First-principles data

The Zn–Al complex (ZnSn–AlSn) in rutile tin dioxide (charge -2, spin 1/2, about Cs symmetry, nucleus: Sn with 6 O at 2.06 to 2.10 Å, 3.56 Å from the atom with the most spin) was studied in DD-PBE0 on HSE06 geometries (remark: the isotropic part lacks core polarization), where its isotropic ¹¹⁹Sn hyperfine coupling constant A_iso equals 17.7 MHz and its axial component b of the tin-119 hyperfine tensor (A∥ = A_iso + 2b) equals -0.46 MHz.